Computed values

We ran r²SCAN+U+rVV10 on molysite (iron(III) chloride) (space group R-3) (absolute temperature 300 K) and found that its median mean free path Λ of thermal energy carriers is 22 nm, its median group speed of heat-conducting phonon modes is 2.3 km s⁻¹ and its median relaxation time of heat-carrying phonons is 7.8 ps.
We ran r2SCAN on NaGaCr2O8 (space group C2/m) (absolute temperature 300 K) and found that its median mean free path Λ of thermal energy carriers is 8.5 nm, its median group speed of heat-conducting phonon modes is 2.6 km s⁻¹ and its median relaxation time of heat-carrying phonons is 3.0 ps.
We ran r2SCAN on Dy3ReO7 (space group C2221) (at 600 K) and found that its median mean free path Λ of thermal energy carriers is 12 nm, its median group speed of heat-conducting phonon modes is 2.6 km s⁻¹ and its median relaxation time of heat-carrying phonons is 4.0 ps.
We ran r²SCAN+U on InCrSbO6 (space group P42nm) (absolute temperature 600 K) and found that its median mean free path Λ of thermal energy carriers is 19 nm, its median group speed of heat-conducting phonon modes is 3.5 km s⁻¹ and its median relaxation time of heat-carrying phonons is 4.9 ps.